a free-standing (111) film of 5 cation layers cut from polar orthorhombic (Pca21) Hf0.5Zr0.5O2, polar axis c, Hf and Zr in alternate planes, at +3% biaxial strain, bare
functional: one-shot HSE06 on r2SCAN+rVV10 orbitals and geometries
remark: not checked against measurements; includes the effect of the field from its faces' net charge
(E_slab − N·E_bulk)/(2A), with E_bulk at the same strain as the slab: 1.325 J/m^2
formation energy from unstrained monoclinic (P21/c) bulk: 522.1 meV per cation

substrate-free ZrO2 film 3 cation layers thick, cut parallel to the (111) plane of the non-polar Pbcn crystal, bare slab, Miller indices for a 5.0 × 5.6 × 5.2 Å cell
functional: r2SCAN+rVV10
remark: not checked against measurements; the Pbcn crystal isn't quite a minimum; the film left that phase as it relaxed, and what it became depends on the search
slab energy in excess of the bulk crystal divided by the total area of both surfaces: 1.353 J/m^2
excess energy over the monoclinic bulk crystal (space group P21/c): 820.8 meV per cation
absolute vacuum-level difference between the two surfaces: 0.00 eV

a free-standing (100) film of 4 cation layers cut from polar orthorhombic (Pca21) HfO2, polar axis c, in-plane lattice relaxed, with areas as cut, bare
functional: HSE06 on r2SCAN+rVV10 geometries
remark: not checked against measurements; the film left that phase as it relaxed, and what it became depends on the search
slab energy in excess of the bulk crystal divided by the total area of both surfaces: 0.980 J/m^2
excess energy over the monoclinic bulk crystal (space group P21/c): 458.9 meV per cation
absolute vacuum-level difference between the two surfaces: 0.00 eV